1. K2USnSe4 (space group P2/m, monoclinic): r²SCAN+rVV10 distance between the nearest uranium and selenium atoms 2.80 Å, distance between the nearest tin and selenium atoms 2.99 Å, distance between the nearest potassium and selenium atoms 3.23 Å
2. LiTlNpBr5 (space group C2/c, monoclinic): r²SCAN+rVV10 valence-band hole effective mass at an angle of 2° to c 3.1 m₀, effective mass of holes at 2° to the bc-plane normal 32 m₀, mh* (∥ b) 46 m₀
3. MgMnVS4 (space group Imm2, orthorhombic): HSE06 calculated Eg 0.0 eV
4. Cu2ZnB2O6 (space group P2_1/c, monoclinic): r²SCAN+U O 2p orbital occupancy per atom 5.1, mean energy of the filled oxygen 2p states measured from the valence band edge -3.70 eV